crystal	symmetry	method	principal component of the electric field gradient at the nitrogen site [×10²¹ V/m²]	EFG asymmetry (N)	N quadrupolar coupling constant CQ (absolute value) [MHz]	highest zero-field quadrupole resonance frequency of the N nuclei [MHz]	principal component of the electric field gradient at the iodine site [×10²¹ V/m²]	EFG asymmetry (I)
La₂NIBr₂	C2/m	r2SCAN+rVV10	1.80	0.20	0.890	0.712	5.99	0.32